Simulation summary

Compound & Space group & Case & Method & Result \\
\hline
niobium dioxide chloride & No. 11 & - & r2SCAN+D4 & average volume per atom 16.1 Å3/atom \\
Ga$_{2}$AsSb strained by +1.7% & - & - & HSE with spin-orbit coupling, exact exchange interpolated by composition & height of the lowest side valley (X or L) 0.181 eV \\
CaNiGe$_{3}$ & No. 107 & - & r2SCAN+rVV10 & theoretical density 5.89 g/cm^3; ΔE vs. competing phases 7 meV/atom; E$_{coh}$ per atom 4.32 eV/atom; density of states at the Fermi energy 0.30 per eV per atom \\
Th$_{2}$ZrNi$_{4}$(010) surface & No. 71 & without spin polarization & DFT (PBE) & surface energy 0.76 J/m² \\
trirutile Al$_{2}$TeO$_{6}$ & - & - & G₀W₀@r2SCAN & lowest direct QP gap from one-shot GW starting from r2SCAN 5.30 eV; minimum direct gap minus fundamental gap from G0W0 on top of r2SCAN 0.00 eV \\
C15 LaMg2 & Fd-3m & - & r2SCAN meta-GGA & enthalpy of formation -0.15 eV/atom \\
KNa3HgO3 & P4/nmm & - & r2SCAN meta-GGA & enthalpy of formation -1.24 eV/atom \\
Pt2AgSn2 & P-3m1 & - & r2SCAN meta-GGA & theoretical density 12.26 g/cm^3; E$_{coh}$ per atom 4.55 eV/atom; density of states at the Fermi energy 0.254 per eV per atom \\